- Ba3CaGe2O8 in P-3m1: r2SCAN (remark: has imaginary modes) high-frequency dielectric constant 3.42, real part of the refractive index 1.85, birefringence Δn 0.074, reflectivity below the band gap 0.089, electronic polarisability 24.0 Å³ per formula unit, max. polar LO freq. 876 cm-1
- Tb₃CuSiS₇ in P6₃: r2SCAN high-frequency dielectric constant 6.90, ionic contribution to the dielectric constant 8.19, real part of the refractive index 2.63, birefringence Δn 0.063, reflectivity below the band gap 0.201, electronic polarisability 38.3 Å³ per formula unit
- orthorhombic NdCoO₃ in Pnma: r2SCAN+U high-frequency dielectric constant 6.95, ionic contribution to the dielectric constant 12.3, real part of the refractive index 2.64, birefringence Δn 0.043, reflectivity below the band gap 0.203, electronic polarisability 8.56 Å³ per formula unit
- RhSbSe in P213: HSE06 high-frequency dielectric constant 17.5, real part of the refractive index 4.19, birefringence Δn 0.000, reflectivity below the band gap 0.378, electronic polarisability 12.2 Å³ per formula unit
- BaB₂Se₄ in Cc: HSE06 high-frequency dielectric constant 5.26, real part of the refractive index 2.29, birefringence Δn 0.157, reflectivity below the band gap 0.154, electronic polarisability 23.6 Å³ per formula unit
- Ba₂GeSe₄ in P2₁/m: HSE06 high-frequency dielectric constant 5.35, real part of the refractive index 2.31, birefringence Δn 0.065, reflectivity below the band gap 0.157, electronic polarisability 30.3 Å³ per formula unit
- Ba₃(BO₃)₂ in R3̄c: HSE06 high-frequency dielectric constant 3.00, real part of the refractive index 1.73, birefringence Δn 0.141, reflectivity below the band gap 0.072, electronic polarisability 16.9 Å³ per formula unit; vs measured: Ba3(BO3)2 (phase not stated): refractive index 1.756 (at 589 nm, least principal value)
- BaGdCuSe₃ (barium gadolinium copper selenide) in Cmcm: r2SCAN+rVV10 and PBEsol high-frequency dielectric constant 8.06, ionic contribution to the dielectric constant 7.44, real part of the refractive index 2.84, birefringence Δn 0.238, reflectivity below the band gap 0.229, electronic polarisability 25.9 Å³ per formula unit